We ran HSE06+BSE on β-HfBaP$_2$O$_8$ (biaxial ε$_∥$ = +0.75%, (0001) plane) and found that its electron–hole binding energy of the lowest direct excitonic state is 1.048 eV and its 589 nm refractive index with excitonic contributions included is 1.791.

In the lab, NaBO2 (R-3c) shows a refractive index of 1.461 (at 589 nm, least principal value). We ran HSE06+BSE on NaBO2 [Cmc21] and found that its electron–hole binding energy of the lowest direct excitonic state is 1.364 eV, its photon energy of the first optically allowed exciton resonance is 4.547 eV and its 589 nm refractive index with excitonic contributions included is 1.581.